1. Sc$_{29}$Ta$_8$Ag$_{43}$ (I$\bar{4}$2m): r2SCAN meta-GGA mass density 8.03 g cm⁻³, E$_{compound}$ − E$_{competing}$ phases 73 meV/atom, E$_{coh}$ 3.98 eV per atom, density of states at the Fermi level 0.69 per eV per atom